Computed values

At the SevenNet-l3i5 (machine-learned potential) level, Ag4OI2 (I4/mmm) (on the lattice of Na4OI2) shows a lowest optical phonon at the zone centre (negative if imaginary) of -39.54 cm⁻¹.
At the rSCAN level, hcp Mg (-3.6% isotropic strain within the (11-20) plane) shows a lowest optical phonon at the zone centre (negative if imaginary) of 130.1 cm⁻¹.
According to PET-OMAD-S (machine-learned potential), In2CTe (R-3m) has a lowest optical phonon at the zone centre (negative if imaginary) of 55.39 cm⁻¹.
At the PBE+D3(BJ) level, CuAu-I AlGaAs₂ shows a lowest optical phonon at the zone centre (negative if imaginary) of 80.73 cm⁻¹.
At the PBEsol level, NbP (P-6m2, no. 187) (-0.75% isotropic strain within the (10-10) plane) shows a lowest optical phonon at the zone centre (negative if imaginary) of 354.5 cm⁻¹.
According to SevenNet-l3i5 (machine-learned potential), ZnHgTe₂ (P3m1, no. 156) has a lowest optical phonon at the zone centre (negative if imaginary) of 27.34 cm⁻¹.
According to PBEsol, Sn₇Si₅ (C2, no. 5) has a lowest optical phonon at the zone centre (negative if imaginary) of 45.51 cm⁻¹.
According to PBEsol, In₂Sn₃O₆ (I4/mmm, no. 139) has a lowest optical phonon at the zone centre (negative if imaginary) of -160.9 cm⁻¹.
According to MACE-MPA-0 (machine-learned potential), Ga₃Y₂N₅ (I4/mmm, no. 139) has a lowest optical phonon at the zone centre (negative if imaginary) of -332.6 cm⁻¹.
According to PBE, YGaN₂ (P-6m2, no. 187) has a lowest optical phonon at the zone centre (negative if imaginary) of -273.3 cm⁻¹.
At the PET-OMAD-S (machine-learned potential) level, GeSi3 (P3m1) shows a lowest optical phonon at the zone centre (negative if imaginary) of 77.17 cm⁻¹.
According to PBEsol, PbSi₅ (P3m1, no. 156) has a lowest optical phonon at the zone centre (negative if imaginary) of 49.53 cm⁻¹.